Simulation summary

* thermal ALD of Ir on Ir(111) using Ir(acac)(CO)2 and CH3CH2OH, doses: 10 Pa for 2 s then 100 Pa for 10 s, with 5 s purges, acac: acetylacetonate: a mean-field microkinetic model on RPBE//rev-vdW-DF2 (worse than guessing on published processes) (remark: this model missed its lab check; the model has no sink for the precursor's carbon, so any that stays limits growth; no growth of Ir, with solid C favoured; that may be false, as this functional puts deposition too far uphill) net Ir growth per cycle (100 °C) 0.00 atoms/nm², net Ir growth per cycle (200 °C) 0.00 atoms/nm², net Ir growth per cycle (300 °C) 0.00 atoms/nm², net Ir growth per cycle (400 °C) 0.00 atoms/nm²